First-principles data

compound	symmetry	system	functional	remark	ε_zz (z normal to the (11-20) plane) [%]
2H-CuAlO2	P63/mmc	-3.6% biaxial strain in the (11-20) plane	r²SCAN	-	2.330
Ba3Sc2ZrO9	P-3m1	+4.5% biaxial strain in the (11-20) plane	r²SCAN	-	-3.485
trigonal VTaCSe2	P3m1	under biaxial strain of +0.75% in the (11-20) plane	r²SCAN+D3(BJ)	-	-0.179
8H-ZnS	-	under biaxial strain of +1.6% in the (11-20) plane	r²SCAN	-	-1.211
wurtzite BeSe	-	under biaxial strain of +3% in the (11-20) plane	r²SCAN	-	-1.225
rhombohedral Hf2Mn3Ir	R-3m	under biaxial strain of -2% in the (11-20) plane	r²SCAN	not the ground state	0.928
hexagonal CsAcSe2	P63/mmc	under biaxial strain of -0.8% in the (11-20) plane	r²SCAN	-	0.577
trigonal InGa2Al3Sb6	P3m1	under biaxial strain of -2% in the (11-20) plane	r²SCAN	-	1.299
hexagonal AgAlO2	P63/mmc	under biaxial strain of -1.5% in the (11-20) plane	r²SCAN	-	0.809
trigonal AgAlS2	P3m1	under biaxial strain of +1.5% in the (11-20) plane	GGA-PBEsol	-	-1.119
rhombohedral CdHg4SeTe4	R3m	under biaxial strain of +4.5% in the (11-20) plane	r²SCAN	-	-3.722
wurtzite GaAs	-	under biaxial strain of -1% in the (11-20) plane	r²SCAN	-	0.567
trigonal Sn2GeSi	P3m1	under biaxial strain of +0.75% in the (11-20) plane	r²SCAN	-	-0.584
hexagonal MnCuGa	P63/mmc	under biaxial strain of +1.6% in the (11-20) plane	r²SCAN	-	-0.930
trigonal MgCdSnS3	P3m1	under biaxial strain of +0.5% in the (11-20) plane	HSE	-	-0.432
YFI2	P63/mmc	-3% biaxial strain in the (11-20) plane	HSE06+D3	-	1.589
Cd2MnS3	P63mc	+1% biaxial strain in the (11-20) plane	HSE	not the ground state	-1.054
trigonal GaInAsSb	P3m1	under biaxial strain of -0.75% in the (11-20) plane	r²SCAN	-	0.540
hexagonal GaBr2I	P63/mmc	under biaxial strain of -0.5% in the (11-20) plane	r²SCAN	-	1.253
trigonal CoNiCuSn2	P3m1	under biaxial strain of +1% in the (11-20) plane	r²SCAN	-	-0.850
2H-SiC	-	under biaxial strain of +1.5% in the (11-20) plane	r²SCAN	-	-0.383
wurtzite BP	-	under biaxial strain of +2.25% in the (11-20) plane	HSE	-	-0.384
hexagonal BaZnBO3F	P-6	under biaxial strain of +1% in the (11-20) plane	r²SCAN	-	-0.881
rhombohedral In5As2Sb3	R3m	under biaxial strain of +0.75% in the (11-20) plane	r²SCAN	-	-0.563